Crystal	Space group	Functional	Result
La7Pt4Rh	Cm, #8	r²SCAN	platinum 5d occupation number per atom 8.9; normalized first moment of the occupied Pt 5d projected density of states about EF -3.66 eV
CF3InO3S	P-1, #2	r2SCAN+rVV10	sulfur 3p occupation number per atom 1.4; occupied S 3p band center relative to the valence band maximum -6.98 eV; oxygen 2p occupation number per atom 4.8; occupied O 2p band center relative to the valence band maximum -3.99 eV; fluorine 2p occupation number per atom 5.1; occupied F 2p band center relative to the valence band maximum -6.42 eV
Cu2Se2SiTe2Zn	C2, #5	r²SCAN	copper 3d occupation number per atom 9.8; occupied Cu 3d band center relative to the valence band maximum -2.14 eV; zinc 3d occupation number per atom 10; occupied Zn 3d band center relative to the valence band maximum -7.57 eV; silicon 3p occupation number per atom 2.4; tellurium 5s occupation number per atom 1.8
AsIr2LaSn	P4/nmm, #129	r²SCAN	lanthanum 5d occupation number per atom 2.1; normalized first moment of the occupied La 5d projected density of states about EF -2.77 eV; lanthanum 4f occupation number per atom 0.2; normalized first moment of the occupied La 4f projected density of states about EF -1.87 eV; iridium 5d occupation number per atom 8.1; normalized first moment of the occupied Ir 5d projected density of states about EF -2.82 eV